Simulation summary

CH2OH(a) → HCHO(a) + H(a) on the Si-terminated (110) face of Mo3Si by r²SCAN+rVV10//rev-vdW-DF2 (remark: not checked against measurements) → reaction energy for separately adsorbed reactants and products 0.17 eV
a vacancy of Te beside a vacancy of Te in the same plane in free-standing monolayer 2H-MoTe2 by r²SCAN+rVV10 (remark: such values missed their lab check) → (+1/0) defect level above the top of the valence band -0.12 eV, donor ionization energy (+1/0) 1.29 eV, (+1/0) charge transition level relative to the vacuum level -5.19 eV, acceptor ionization energy (0/-1) 0.68 eV, (0/-1) defect level below the bottom of the conduction band 0.49 eV, (0/-1) charge transition level relative to the vacuum level -4.39 eV
In-Ga-Zn oxide (amorphous, 3:1:2 metal atomic ratio), Zn atom (bonded to 4 O; 3.92 Å from the defect) at an O vacancy (charge +2; the missing O was bonded to 2 In and 2 Zn; nearest metals Zn at 2.1 Å, In at 2.4 Å, In at 2.5 Å, Zn at 2.5 Å and In at 3.2 Å) by LAK on r²SCAN geometries (remark: such values missed their lab check; a learned potential made the glass) → QCC C_Q for Zn-67 24.1 MHz
alpha-Al2O3 (R-3c), interstitial Co, charge +3, atom: Al with 6 O at 1.81 to 1.97 Å and 1 Co at 2.26 Å, 2.3 Å from the defect by r²SCAN ΔSCF (remark: such values missed their lab check, which had only other elements) → ΔBE(Al 2p) vs. defect-free bulk 1.34 eV, Al 2p BE shift due to initial-state effects, relative to the perfect lattice 1.46 eV, final-state relaxation contribution to the Al 2p BE shift from the perfect-lattice value -0.12 eV